DFT results

crystal & space group & system & method & remark & result & experiment \\
\hline
orthorhombic Pt1 S1 Si1 & Pca2$_{1}$ & - & MACE-MPA-0 (machine-learned potential) & - & bulk modulus B$_{0}$ 147 GPa & - \\
MgCdHg2Se4 & P-1 & +1.2% biaxial strain in the (010) plane & DFT (PBEsol) & - & m$_{e}$* 0.38 m_0 & - \\
orthorhombic Co2 Ta1 Y2 & Immm & +3% biaxial strain in the (001) plane & SOGGA & - & atomic volume 19.0 Å³ per atom & - \\
monoclinic Cr2 Fe5 Pd3 & P2/m & - & DFT (PBEsol) & doubtful & theoretical density 9.517 g/cm^3; average distance from each atom to its closest neighbor 2.486 Å; a-axis length 4.477 Å; cell parameter along the b axis 2.603 Å; lattice constant c 10.60 Å; conventional-cell β 96.85 deg & - \\
trigonal BaSi2 & P-3m1 & +0.8% uniaxial strain along [11-20] & hybrid DFT (HSE06) & - & electronic density of states near the Fermi level (within about 0.2 eV) 0.210 states/eV per atom; avg. Fermi velocity v$_{F}$ 6.743 10⁵ m/s & - \\
orthorhombic Al1 Ga4 In1 N6 & Cmmm & - & DFT (PBEsol) & - & wavenumber of the lowest-lying optical phonon at the Brillouin zone centre (negative if imaginary) 124.9 cm-1 & - \\
monoclinic C2 N2 O6 Se2 & C2/c & - & r2SCAN+D3(BJ)-ATM & - & static relative permittivity 4.3 & - \\
orthorhombic Cd1 S1 & Cmcm & - & rVV10 & - & theoretical energy gap 0.00 eV & Cd1 S1 (hexagonal (greenockite)): band gap 2.42 eV (direct) \\
YRuZn4 & F-43m & - & rev-vdW-DF2 & doubtful: it includes the strain energy of another functional's geometry & formation energy -0.29 eV atom⁻¹ & - \\
tetragonal Ba1 Mn1 Ni1 P2 & I$\bar{4}$m2 & +4.5% shear strain between [001] and [100] & PBEsol+DMFT & - & largest long-lived d-shell local moment in the paramagnetic state 0.645 μB; largest instantaneous d-shell magnetic moment 2.086 μB; m*/m$_{band}$ 1.449 & - \\
RuCrAs2 & Pmc21 & - & SevenNet-0 (machine-learned potential) & - & bulk modulus B$_{0}$ 121 GPa & - \\
Ru2BiO6 & P-31m & +1% biaxial strain in the (0001) plane & DFT (r2SCAN) & - & ε$_{⊥}$ (normal to the (0001) plane) -1.592 % & - \\
inverse Heusler Fe$_{2}$CoSi & F$\bar{4}$3m & - & HSEsol & - & theoretical energy gap 0.00 eV & - \\
orthorhombic Ni1 O3 Se1 & Pnma & -1.5% biaxial strain in the (001) plane & DFT (PBEsol) & not the ground state & maximum local spin moment 1.576 μB; E$_{strain}$ 2.722 meV atom⁻¹; mean biaxial stress (tension positive) -2.805 GPa & unstrained Ni1 O3 Se1 (perovskite, Pnma): ordered moment 2.11 μB (for Ni, 2.3 K, neutron powder diffraction) \\
ZnLi7 & Fm-3m & - & SevenNet-0 (machine-learned potential) & without LO-TO splitting & highest optical phonon frequency at Γ 291 cm-1 & - \\
tetragonal Co1 Ni5 Pd1 Pt1 & P4/mmm & - & DFT (LDA) & - & electronic density of states near the Fermi level (within about 0.2 eV) 1.389 states/eV per atom; DOS spin polarization near E$_{F}$ -67.25 %; maximum local spin moment 1.857 μB & - \\